Calculated properties

* Ir2Sn in Pnma, No. 62: hybrid DFT (HSE06) theoretical bandgap energy 0.00 eV
* K2AuAgO4 in Amm2, No. 38: hybrid DFT (HSE06) theoretical bandgap energy 2.38 eV
* Au3Cu7 (100) surface in C2/m, No. 12, 13.3 Å thin film: HSEsol theoretical bandgap energy 0.00 eV
* Mg3MoN3 (001) surface in Cmcm, No. 63, 11.1 Å thin film: hybrid DFT (HSE06) theoretical bandgap energy 0.00 eV
* Cs2NaLaBr4Cl2 in I4/mmm: PBEsol+D3(BJ) theoretical bandgap energy 4.28 eV
* PtSnS (100) surface in Pca2_1, No. 29, 12.2 Å thin film: DFT (r2SCAN) (remark: doubtful: the gap is so narrow that the bands may be crossed or inverted) theoretical bandgap energy 0.13 eV
* PdAu6In in Fmmm: WC theoretical bandgap energy 0.00 eV
* Ru5Rh (11-20) surface in P-6m2, No. 187, 6.7 Å thin film: hybrid DFT (HSE06) theoretical bandgap energy 0.00 eV
* Ti2MoGe2Si4, (001) film, about 13 Å thick (on the ordered crystal's own axes), with Sn for the outermost Si: DFT (PBEsol) theoretical bandgap energy 0.00 eV
* CsTl2NbTe4 in I-42m, No. 121: SOGGA11-X theoretical bandgap energy 3.80 eV
* MgPtPd4 (100) surface in Cmmm, No. 65, 3.9 Å thin film: PBEsol+DMFT theoretical bandgap energy 0.00 eV
* B4PAs2Sb in Cm, No. 8: DFT (PBEsol) theoretical bandgap energy 0.68 eV
* SiSn in P63mc, (11-20) surface, 4.2 Å film, hydrogen-capped: DFT-LDA theoretical bandgap energy 2.72 eV
* MoIr2Al (110) surface in P4/mmm, No. 123, 8.0 Å thin film: HISS theoretical bandgap energy 0.00 eV
* Rb2NaRhCl6 (10-10) surface in P-3m1, No. 164, 18.0 Å thin film: hybrid DFT (HSE06) theoretical bandgap energy 3.62 eV
* NbVC (010) surface in C2/m, No. 12, 6.0 Å thin film: HISS theoretical bandgap energy 0.00 eV
* Nb2WMo, (110) film, about 9 Å thick, with Ta for the outermost Mo: WC theoretical bandgap energy 0.00 eV
* Y2Ni2Al in Immm, No. 71: DFT (r2SCAN) theoretical bandgap energy 0.00 eV
* RhAsP in P2_1/c, No. 14: TASK theoretical bandgap energy 0.62 eV
* perovskite InCrO3 (100) surface, 10.7 Å thin film: r2SCAN+rVV10 (remark: not the ground state) theoretical bandgap energy 0.81 eV
* KAg2PSe4 (100) surface in I-42m, No. 121, 13.7 Å thin film: hybrid DFT (HSE06) theoretical bandgap energy 1.81 eV
* double perovskite Sc2MnNiO6: DFT (r2SCAN) (remark: not the ground state) theoretical bandgap energy 1.79 eV
* neodymium monotelluride, (001)-oriented slab, thickness ~10 Å, La replacing the outermost Nd atoms: DFT (PBEsol) theoretical bandgap energy 0.00 eV
* CsClF (110) surface in I4/mmm, No. 139, 12.0 Å thin film: hybrid DFT (HSE06) theoretical bandgap energy 4.92 eV